An O atom (neighbours In at 2.14 Å (which has 6 O), In at 2.16 Å (6 O), In at 2.17 Å (5 O), In at 2.21 Å (5 O); 3.04 Å from the defect) at an O vacancy (charge 0; the missing O was bonded to 3 In; nearest metals In at 2.3 Å, In at 2.3 Å, In at 2.4 Å, In at 2.8 Å and In at 3.2 Å) in amorphous ternary oxide containing indium and zinc in a mole ratio of 5 to 1 (broadened by 1 eV, energy scale aligned to the experimental peak of ZnO) was studied in r2SCAN with half a core hole (remark: such values missed their lab check; a learned potential made the glass), where its onset of the O K-edge absorption (where the cross-section reaches 0.25 Mb) equals 531.29 eV, its centroid of the O K-edge absorption (over 528 to 548 eV) equals 538.60 eV, its peak energy of the O K-edge absorption (1st of 3 peaks) equals 533.7 eV, its peak energy of the O K-edge absorption (2nd of 3 peaks) equals 537.4 eV and its peak energy of the O K-edge absorption (3rd of 3 peaks) equals 540.7 eV.
AlF* + H* → HF* + Al* on Ni2Al3(10-11) (Al termination) was studied in optB88-vdW//rev-vdW-DF2 (remark: this method puts whole depositions too far uphill), where its reaction energy (each species adsorbed separately) equals 2.07 eV.
P42/nmc-phase ZrO2 whose cation sites are 12.5% Al and whose O sites are 3.12% vacant, the vacancies compensating the dopant (Zr28Al4O62 SQS supercell, one configuration, matched to the polar phase's (111) plane at -2% biaxial strain, own lowest-energy orientation) was studied in PBEsol (remark: not checked against measurements; the tetragonal cell is distorted, and is tetragonal only on average), where its shortest edge of the pseudocubic cell equals 5.027 Å, its middle edge of the pseudocubic cell equals 5.065 Å and its longest edge of the pseudocubic cell equals 5.142 Å.
Within r2SCAN+rVV10 + transition-state theory with a kT/h prefactor, an O vacancy near the a-Al2O3/monolayer-MoS2 interface (2.1 Å into the amorphous Al2O3 from interface 1, total charge +1, reaction: H in the O vacancy → the vacancy + H on a nearby anion) (remark: one path at one site in one model; an end point may not be fully relaxed; may include a change elsewhere in the stack; not checked against measurements) is found to have a log10 of the zero-point-corrected reverse rate per second (at 125 °C) of -2.1 and a log10 of the zero-point-corrected reverse rate per second (at 400 °C) of 4.2.